{"formula": "In8AgCa2", "sg": "P4/mmm", "case": "neutral In_i, 44-atom supercell", "xc": "r²SCAN", "remark": "doubtful: the result may have an error that comes from the set-up or the analysis", "maximum host-atom displacement Δr_max [Å]": 2.335}
{"formula": "Zn4CdMg2O7", "sg": "Cm", "case": "neutral F_i, 28-atom supercell", "xc": "r²SCAN", "maximum host-atom displacement Δr_max [Å]": 0.254}
{"formula": "CaMg2Cu2", "sg": "C2/m", "case": "neutral B interstitial, 45-atom cell", "xc": "r²SCAN", "maximum host-atom displacement Δr_max [Å]": 2.130}
{"formula": "TlCaSbCl6", "sg": "P312", "case": "neutral Kr_i, 27-atom supercell", "xc": "r²SCAN", "maximum host-atom displacement Δr_max [Å]": 0.356}